DFT results

α-NiMoO4, substitutional Ti impurity at the Mo site (site 1 of 2), 1 in every 4 substituted by r2SCAN+rVV10 → net spin magnetisation per cell 6 μB, highest spin magnetic moment among all atomic sites 1.622 μB
Ba3SrTa2O9 (P63/m), substitutional N impurity at the O site (5-fold site), 1 in every 18 substituted by GGA-PBEsol → net spin magnetisation per cell 1 μB, highest spin magnetic moment among all atomic sites 0.625 μB